Calculated properties

When orthorhombic WMo2VSe8 (space group Pmm2) is calculated with MS-PBEl, the DOS within ~0.4 eV of EF is 0.358 states/eV per atom.
We ran PET-OMat-S (machine-learned potential) on a (11-20)-oriented surface of rhombohedral MgHgZn2S4 (space group R3m) (t_film = 9.8 Å) and found that its surface formation energy is 0.30 J/m2.
When the (101) surface of LaY2Sc2 (space group P4/mbm) (11.5 Å film) is calculated with GGA-PBEsol, the work function Φ is 3.07 eV.
When neutral Ni on the Co site (Ni_Co) in orthorhombic Fe2CoNi5 (space group Pbam) (32-atom supercell) is calculated with GGA-PBEsol, the DOS within ~0.4 eV of EF is 0.815 states/eV per atom, the DOS spin polarization near EF is -53.45 %, the net spin magnetization integrated over the cell is 40.2 μ_B and the maximum local spin moment is 2.829 μ_B.
When rhombohedral Mg2Al3GaO8 (space group R-3m) is calculated with SG4, the ε(0) is 8.7.
When Ga at the Ti position (Ga_Ti) in L12 TiRh3 (1 out of 8) is calculated with r²SCAN, the lattice constant a is 3.819 angstrom, the average of the 12 shortest interatomic distances from the doping site is 2.698 angstrom and the volume change per atom is -0.124 %.
When tetragonal Ti5Co4Al (space group P4/mmm) is calculated with r²SCAN (remark: doubtful: it relaxed to a cell whose proportions differ from the given one's by over 8%; without LO-TO splitting), the highest-frequency Γ mode without LO–TO splitting is 336 cm^-1.
When the (001) surface of CaZnP (space group C2/m) (12.5 Å film) is calculated with r²SCAN, the surface formation energy is 0.56 J/m2.